We ran DFT (r2SCAN) on Ag$_{2}$MgBa$_{4}$ (No. 194) and found that its density of states within about 0.4 eV of the Fermi level is 0.912 states/eV per atom.

We ran PET-OMat-S (machine-learned potential) on Zr6MnSn2 (P-62m) and found that its volume is 21.6 Å³/atom.